r²SCAN+rVV10 run on Si0.5Ge0.5(100)-(2×1), with one H on each dimer atom, etch step (*Si)2SiH2 → the surface without it + SiH2(g) (SiH2 leaving; once the site has reacted with 1 H2), at the Si that starts bonded to H at 1.49, H at 1.49, Si at 2.35 and Si at 2.35 Å, whose 2.35 Å bond breaks, 1.22 nm² cell (remark: this method missed its lab check on desorption; one random arrangement of the alloy) finished: reaction energy (to the separated products) = 4.93 eV
r²SCAN run on Janus monolayer SnGeSe2 of SnS type with Ge–Se in the top sublayer and Sn–Se in the bottom sublayer, uniform polarization reversal at fixed lattice (remark: not checked against measurements) finished: switching barrier = 404.32 meV per 4-atom cell
RPBE on rescaled r²SCAN geometries run on AuAl2 (purple plague) (space group Fm-3m), freestanding 2.9-nm-thick (100)-oriented thin film, 19 atomic layers, both faces Al-terminated finished: density of states at the Fermi level = 0.383 states/(eV atom)
HSE06 run on MgO (space group Fm-3m), Ti on Mg's site next to a vacancy of Mg, charge +2, spin 1, about C2v symmetry, nucleus: Ti with 6 O at 1.88 to 2.10 Å, part of the defect, 4.58 Å from the atom with the most spin (remark: not checked against measurements; HSE06, which gave the structure, may spread the hole too far) finished: quadrupole coupling eQVzz/h of ⁴⁷Ti = -13.9 MHz, field-gradient asymmetry η = 0.42
r²SCAN with HSE06 band edges run on tetragonal barium titanate (space group P4mm), Na-for-Ti substitution (NaTi), in the growth that favours it most, with chemical potentials relative to the elements of -1.91 eV for Na and -8.88 eV for Ti (remark: the perfect host is probably unstable at 0 K; not checked against measurements) finished: formation energy with Fermi level at valence band top (charge +1) = 3.02 eV, formation energy with Fermi level at valence band top (charge -1) = 4.06 eV
r²SCAN+rVV10 run on a free-standing (010) film of 6 cation layers cut from antipolar orthorhombic (Pbca) HfO2, indexed on a 10.0 × 5.2 × 5.0 Å cell, with 5 H2O taken up on each face per 50 Å² cell (remark: not checked against measurements; the bare film is only metastable; some molecules are loosely bound and turn easily; sensitive to the arrangement of H) finished: change in ionisation energy from the bare film (from the bulk band edge, mean of both faces) = -3.34 eV
HSE06 run on N on O's site in amorphous In-Zn oxide (In:Zn = 1:1) (remark: a learned potential made the glass; not checked against measurements, and a related check on crystals missed; the sites that gave a value needn't be typical) finished: standard deviation over sites of the reaction energy of filling the O vacancy (from ½N2, charge 0 when empty and -1 when filled, Fermi level at the conduction band minimum) = 0.36 eV
optB88-vdW//rev-vdW-DF2 run on hydrogen loss from adsorbed CH3C(CH3)N (CH3C(CH3)N* → CH3C(CH2)N* + H*) on the Ni/Si-terminated NiSi(010) slab with bulk axes b < a < c (remark: not checked against measurements) finished: reaction energy (each species adsorbed separately) = -0.12 eV
r²SCAN run on Co (space group Fm-3m), H-O pair (interstitial H and interstitial O), 108-site supercell, 4.31 Å apart, sharing no host neighbours, H beside 6 Co, O beside 6 Co finished: magnetic moment of H = 0.02 μB, magnetic moment of O = 0.17 μB
transition-state theory on RPBE with r²SCAN+rVV10's prefactor run on a single Os adatom on Ir(100) (remark: the same calculation in r2SCAN+rVV10 missed its lab check on barriers) finished: rate per path of hopping in the easiest direction (25 °C) = 3.2e-10 s⁻¹, rate per path of hopping in the easiest direction (100 °C) = 7.8e-06 s⁻¹, rate per path of hopping in the easiest direction (250 °C) = 0.78 s⁻¹, rate per path of hopping in the easiest direction (400 °C) = 460 s⁻¹
r²SCAN run on In-Ga-Zn oxide (amorphous, 10:1:1 metal atomic ratio), In atom (bonded to 5 O at 2.07 to 2.27 Å), defect-free, quenched sample 6 (remark: such values missed their lab check, which had only other elements; a learned potential made the glass; the sign means little, as η is near 1) finished: quadrupole coupling C_Q of ¹¹⁵In = -87 MHz, field-gradient asymmetry η = 0.93
r²SCAN on HSE06 geometries run on low quartz (silica), Ga–Sn defect pair (GaSi–SnSi), charge 0, spin 1/2, about C1 symmetry finished: net spin on all the Ga atoms = -0.01 electrons, net spin on all the O atoms = 1.02 electrons, net spin on all the Si atoms = 0.00 electrons, net spin on all the Sn atoms = -0.01 electrons
rev-vdW-DF2 run on nitrogen atom adsorbed on the (111) surface of molybdenum, the most weakly bound atom of an adsorbed layer of 5.8 N atoms/nm² (3 per cell), with the others left on the surface, most stable site finished: vibrational frequency of N in the fixed host (lowest of three modes) = 286 cm⁻¹, vibrational frequency of N in the fixed host (middle of three modes) = 370 cm⁻¹, vibrational frequency of N in the fixed host (highest of three modes) = 569 cm⁻¹
r²SCAN+rVV10 with HSE06 band edges + a polaron self-interaction correction run on MgZnSe2 (space group P-4m2), Ba-for-Zn substitution (BaZn), an ordered alloy (remark: the host's gap may be too narrow) finished: transition level above valence band (+1/0) = 0.32 eV, transition level below conduction band (+1/0) = 2.62 eV
PBE0-D3(BJ) on r²SCAN+rVV10 geometries run on amorphous-phase La2Si2O7, reaction Si-O + H2S → Si-SH + H-O of one molecule with one Si-O bond, at one 1.61 Å bond picked for a low transition state, with the attacked Si bonded to 4 O, and the leaving O to 1 Si and 2 La at angles of 99° and 109° to the bond (remark: the same calculation in r2SCAN+rVV10 missed its lab check on reaction energies; a learned potential made the glass; other bonds change too; the search is unsure in glasses with a metal; the attacked bond doesn't fully break) finished: reaction energy (from the free gas and the empty glass, negative if favourable) = 0.56 eV
HISS run on HfZrO4 (HZO) (space group Pc), C–H defect pair (C_O–H_i), on the O site with 2 Hf + 1 Zr neighbours at a mean 2.11 Å, net spin 1 μB at charge 0 and 0 μB at charge -1, in a metastable form at charge -1 (remark: one charge is never the lowest (negative U); this method missed its lab check) finished: transition level above valence band (0/-1) = 3.46 eV, transition level below conduction band (0/-1) = 3.04 eV
optB86b-vdW on r²SCAN geometries run on HfB2 (hafnium diboride) (space group P6/mmm), Si dissolved, rich limits set by the pure elements or spontaneous vacancies, ignoring other compounds (remark: the same calculation in r2SCAN missed its lab check; may not be converged with the cell's size; this route is in doubt) finished: equilibrium activation energy of diffusion by Hf vacancies, from its most stable site (Hf-rich) = 13.46 eV, equilibrium activation energy of diffusion by Hf vacancies, from its most stable site (B-rich) = 5.65 eV
r²SCAN run on amorphous In-Ga oxide (In:Ga = 1:5), O atom (neighbours Ga at 1.86 Å (which has 4 O), Ga at 2.00 Å (5 O), Ga at 2.05 Å (5 O), In at 2.42 Å (6 O); 2.88 Å from the defect) at interstitial H (charge -1; as H on metal; nearest metals Ga at 1.9 Å, In at 1.9 Å, Ga at 3.0 Å, Ga at 3.2 Å and Ga at 3.5 Å) (remark: such values missed their lab check; a learned potential made the glass; usually not the lowest form at this charge) finished: quadrupole coupling C_Q of ¹⁷O = 2.78 MHz, field-gradient asymmetry η = 0.64
r²SCAN on HSE06 geometries run on C (space group Fd-3m), Zr on C's site, charge +1, spin 1/2, about Cs symmetry, nucleus: C with 4 C at 1.51 to 1.54 Å, 3.61 Å from the atom with the most spin, mean of 2 alike (remark: in a test radical the isotropic part was over 25% off the all-electron value) finished: isotropic ¹³C hyperfine coupling a = 7.27 MHz, axial ¹³C hyperfine coupling b (A∥ = a + 2b) = 1.43 MHz
PBEsol on HSE06 geometries run on a-Al2O3/a-InGa3Zn2O8 stack, O vacancy with added S (charge 0; 0.6 Å into the amorphous Al2O3 from the interface; nearest its centre are S at 0.0 Å, Al at 2.3 Å and Al at 2.3 Å) in a stack (remark: atoms' shifts narrowly missed their lab check; one small model of the interface; includes a wider rearrangement of the stack) finished: initial-state O 1s binding-energy shift caused by the defect (one atom 3.3 Å from the defect's centre) = 0.13 eV, initial-state O 1s binding-energy shift caused by the defect (one atom 3.4 Å from the defect's centre) = 0.23 eV
HSE06-D3(BJ) on r²SCAN+rVV10 geometries run on 1H-MoS2 monolayer (free-standing) with two nearest-possible S vacancies on opposite faces, plus one C atom (remark: r2SCAN+rVV10 missed the one such barrier measured; partly strain, at r2SCAN+rVV10's lattice constant) finished: energy relative to the free atom (at the transition state for passing through) = -7.99 eV
HSE06 run on alpha-Al2O3 (space group R-3c), Mg on Al's site next to Y on Al's site, charge +1, spin 1, about C1 symmetry, nucleus: Al with 6 O at 1.80 to 2.13 Å, 2.13 Å from the atom with the most spin (remark: the isotropic part lacks core polarization) finished: principal ²⁷Al hyperfine value (smallest in size) = -12.0 MHz, principal ²⁷Al hyperfine value (middle in size) = -12.2 MHz, principal ²⁷Al hyperfine value (largest in size) = -12.8 MHz
PBEsol ΔSCF on r²SCAN+rVV10 geometries run on uncovered (110) face of tantalum, C atom (in C6H18N3Ti; bonded to 3 H and N; C-N 1.44 Å) of the adsorbed product of the step Ti(NMe2)4 → Ti(NMe2)3* + NMe2*, coverage 0.81 per nm² (remark: not checked against measurements; the product may have lower forms; the hole is probably overscreened in this small cell) finished: core-level C 1s binding-energy shift (relative to C bonded to 3 H and N in gaseous Ti(NMe2)4, a mean over 8 such atoms, after adding the adsorbate-free surface's work function) = -0.34 eV
PBEsol on r²SCAN geometries run on InGaAs2, recoiling Ga atom, CuAu-ordered zinc blende structure, bonded to 4 As, 144-atom cell at 0 K, kicked along [-0.75 1 0.93], 65° from pointing at a bonded neighbour, on a line that passes 2.0 Å from the In atom 3.6 Å ahead, one trajectory after a recoil of 8.29 eV (remark: not checked against measurements) finished: energy stored in the relaxed damage = 3.92 eV
binary-encounter-Bethe (BEB) theory on G0W0 levels//ωB97X-D3(BJ) run on gaseous Mo(NtBu)2F2, name: bis(tert-butylimido)difluoromolybdenum (remark: not checked against measurements) finished: total electron-impact ionization cross section at 10 eV = 0.117 Å², total electron-impact ionization cross section at 12 eV = 0.811 Å², total electron-impact ionization cross section at 15 eV = 3.38 Å², total electron-impact ionization cross section at 20 eV = 10.6 Å², total electron-impact ionization cross section at 30 eV = 21.5 Å², total electron-impact ionization cross section at 50 eV = 30.9 Å²
rev-vdW-DF2 run on reaction Ru(dmbd)(CO)3* → Ru(CH3C(CH2)C(CH2)CH2)(CO)3* + H* on Al-terminated RuAl(100) precovered with 1.2 dmbd per nm², 1.61 nm² cell, dmbd: 2,3-dimethylbutadiene (remark: this method missed its lab check on clean surfaces' barriers; the barrier may be far too high, as the path may not begin at the reactant's lowest pose; any barrier to entering the layer is left out) finished: energy of the transition state relative to the gas-phase reactant = 0.28 eV
r²SCAN run on In-Ga-Zn oxide (amorphous, 1:1:4 metal atomic ratio), Zn atom (bonded to 4 O; 3.76 Å from the defect) at an O vacancy (charge 0; the missing O was bonded to 2 In and 2 Zn; nearest metals In at 1.5 Å, Zn at 1.8 Å, Zn at 2.2 Å, Ga at 3.0 Å and In at 3.1 Å) (remark: not checked against measurements; a learned potential made the glass; with the core hole its sign may differ) finished: initial-state Zn 1s binding-energy shift (relative to its element's mean in the defect-free film) = -0.33 eV, initial-state Zn 1s binding-energy shift (relative to the same atom without the defect) = -0.19 eV
harmonic transition-state theory on r²SCAN+rVV10//rev-vdW-DF2 run on Al(CH3)I2* → Al(CH3)I* + I*, Al/Cu-terminated η2-CuAl(001), axes b < c < a (remark: the same calculation in rev-vdW-DF2 missed its lab check on barriers; the saddle has no imaginary mode on a rigid slab) finished: log10 of the forward rate constant in s⁻¹ (200 °C) = 7.8, log10 of the forward rate constant in s⁻¹ (300 °C) = 8.7, log10 of the forward rate constant in s⁻¹ (400 °C) = 9.3, log10 of the backward rate constant in s⁻¹ (300 °C, per site at unit coverages) = 10.2, log10 of the reaction probability per collision from the gas (300 °C) = 0.0
HSE06 run on oxygen vacancy (V_O) in the vicinity of the Al2O3/In0.5Ga0.5As(110) interface, 0.3 Å into the amorphous Al2O3 from interface 1, the upper (110) face of In0.5Ga0.5As against Al2O3, at a site bonded to 2 Al + 1 Ga, Fermi level at the VBM of In0.5Ga0.5As, against O2 molecules (remark: one site in one model; includes a wider rearrangement of the stack; not converged with the cell's size; not checked against measurements) finished: formation energy (charge 0) = 3.72 eV
HISS run on beta-silicon nitride, Tc-for-Si substitution (TcSi), net spin 1 μB at charge 0 and 0 μB at charge -1 (remark: this method missed its lab check) finished: transition level above valence band (0/-1) = 3.51 eV, transition level below conduction band (0/-1) = 3.12 eV
r²SCAN+rVV10 run on amorphous-phase Zn2SiO4, reaction Si-O + HCl → Si-Cl + H-O of one molecule with one Si-O bond, at one 1.61 Å bond picked for a low transition state, with the attacked Si bonded to 4 O, and the leaving O to 1 Si and 2 Zn at angles of 100° and 163° to the bond, before the molecule comes (remark: a learned potential made the glass) finished: Bader charge of the attacked Si = 3.22 e, Bader charge of the leaving O = -1.50 e
RPBE//rev-vdW-DF2 run on adsorbed Al(iPr-amd)(CH3)2 on Ni2Al3(10-11) with Al termination, iPr-amd: N,N'-diisopropylacetamidinate (remark: the same calculation in rev-vdW-DF2 missed its lab check; some starts fell apart, so it may be short-lived) finished: adsorption energy (negative if bound) = 0.59 eV, formation energy (against Al(s), CH4(g), NH3(g) and H2(g)) = 9.20 eV